Computed values

Q: What does PET-OMat-S (machine-learned potential) give for GeTi2C2Sn in I-4m2?
A: The lowest ω_opt(Γ) (< 0 if imaginary) is -38.64 cm-1.

Q: What does PET-OMat-S (machine-learned potential) give for MoCd6 in Fm-3m?
A: The lowest ω_opt(Γ) (< 0 if imaginary) is 39.80 cm-1.

Q: What does PET-OMat-S+D3(BJ) (machine-learned potential) give for SnSi3Sb4S4 in P1?
A: The lowest ω_opt(Γ) (< 0 if imaginary) is 44.19 cm-1.

Q: What does PBEsol give for HfZr5S6 in P-62m?
A: The lowest ω_opt(Γ) (< 0 if imaginary) is 62.68 cm-1.

Task: estimate the MACE-MPA-0 (machine-learned potential) result for TaNi2Al5 in I4/mmm.
Answer: lowest ω_opt(Γ) (< 0 if imaginary) 113.0 cm-1

Q: What does LDA+SOC give for CsKCa2Bi2 in P4mm?
A: The lowest ω_opt(Γ) (< 0 if imaginary) is 43.66 cm-1.

Task: estimate the rev-vdW-DF2 result for TiSe3 in Cmcm.
Answer: lowest ω_opt(Γ) (< 0 if imaginary) 35.87 cm-1

Task: estimate the PET-OMat-S (machine-learned potential) result for Hf4CrFe3 in P4/mmm.
Answer: lowest ω_opt(Γ) (< 0 if imaginary) 53.36 cm-1